First-principles data

At the r2SCAN+U level, K2MnO3 in I212121, orthorhombic shows a volume of 14.8 Å³ per atom.